DFT results

formula & case & method & closest C(ads)–Ru(surf) contact [Å] & maximum C–H bond distance in the adsorbate [Å] \\
\hline
CH$_3$ on CH/Ru(0001) at a precoverage of 13.8 CH/nm² & supercell area of 1.02 nm² & rev-vdW-DF2 & 2.23 & 1.10 \\